Calculated properties

PET-MAD-S 1.6 (machine-learned potential) run on BiNaSe2 in R-3m, no. 166, on the lattice of AgBiSe2 (remark: without LO-TO splitting) finished: highest zone-center phonon frequency = 182 cm⁻¹